Calculated properties

Within rev-vdW-DF2, the Si-terminated C49-TiSi2(021) slab (cell edges a < c < b) with adsorbed SiF3 (remark: this method missed its lab check) is found to have a formation energy w.r.t. HF(g) + SiH4(g) + H2(g) of -4.46 eV.

Within rev-vdW-DF2, CH3N(C)CH3* on Ru(0001) (remark: this method missed its lab check) is found to have a formation energy w.r.t. CH4(g) + NH3(g) + H2(g) of 1.86 eV.